Calculated properties

Calculations on SrGeSe2 (space group No. 14) with r2SCAN yield a net spin moment of 0.00 Bohr magnetons per atom.
Calculations on Ti4SnSe8 (space group No. 164) with r²SCAN+rVV10 (remark: the magnetic order is undecided) yield a net spin moment of 0.03 Bohr magnetons per atom.
With HSE06+D3, we obtain for Mo7(AsF6)F42 (space group Immm) (remark: the magnetic order is undecided) a net spin moment of 0.02 Bohr magnetons per atom.
With r2SCAN, we obtain for NiO2 (space group No. 205) a net spin moment of 0.00 Bohr magnetons per atom.
With HSE06+D3, we obtain for CuPtSbS2 (space group No. 156) a net spin moment of 0.00 Bohr magnetons per atom.
Calculations on AlThSbO6 (space group No. 149) with HSE06 yield a net spin moment of 0.00 Bohr magnetons per atom.
With r²SCAN+rVV10, we obtain for Li2SnTeO6 (space group No. 34) a net spin moment of 0.00 Bohr magnetons per atom.
Calculations on Ca24RhRu5O36 (space group No. 147) with r2SCAN (remark: the magnetic order is undecided) yield a net spin moment of 0.03 Bohr magnetons per atom.